With PET-OMat-S (machine-learned potential), we obtain for Ba substituting for Sr in Sr2TiNbO6 in I4/m (1 in 6) a substitution energy of 0.28 eV.
Calculations on the ordered Sn$_{0.25}$Si$_{0.75}$ (100) surface in #10 (slab thickness 22.8 Å, H-passivated) with HSE06@PBE yield a calculated smallest direct gap of 0.927 eV.
Calculations on the (11-20) surface of CdPbSSe in R3m (8.2 Å film) with PBEsol yield a mean distance to the nearest neighbour of 2.596 Å, a distance between the film's outermost nuclei of 6.925 Å and a shortest distance between two atoms of 2.513 Å.
Calculations on Al$_4$GeO$_8$ in #12 with PBE yield a calculated smallest direct gap of 3.756 eV.
Calculations on the (11-20) surface of Sr2Cl2BrI in R3m (4.8 Å film) with PBE+D3 (remark: doubtful: it includes the strain energy of another functional's geometry) yield a surface energy of 0.26 J/m2.
With PBE, we obtain for the neutral gallium vacancy (V$_\text{Ga}$) in ordered Ga$_{0.5}$Al$_{0.5}$ in #12 (36-atom supercell, Al-rich conditions) (remark: doubtful: it includes the strain energy of another functional's geometry) a formation energy of 0.15 eV.
Calculations on the L12 MgAg$_3$ (111) surface in #221 (7.1 Å thin film) with r2SCAN+D4 yield a density of states within about 0.2 eV of the Fermi level of 0.447 states/eV per atom.
With PBE, we obtain for tantalum incorporated on the hafnium sublattice (Ta$_\text{Hf}$) in ordered Hf$_{0.5}$Zr$_{0.5}$ in #187 (x_Ta = 8.33%) a lattice constant a of 3.204 Å, a lattice constant c of 5.109 Å, a mean distance from the doped site to its 12 nearest neighbours of 3.148 Å and a change in volume per atom of -0.897 %.
With rigid-ion Morse (force field), we obtain for the ordered Mg$_{0.25}$Zn$_{0.75}$O (11$\bar{2}$0) surface in #166 (7.6 Å thin film) a surface energy of 1.96 J/m2.
With LDA, we obtain for Al2NP in R3m a volume of 14.6 Å³/atom.
With PBE, we obtain for ScTaGe$_2$Te$_2$ in #99 a density of states within about 0.4 eV of the Fermi level of 0.300 states/eV per atom.
Calculations on the TaSiAs (100) surface in #129 (8.7 Å thin film) with LDA yield a density of states within about 0.2 eV of the Fermi level of 0.476 states/eV per atom.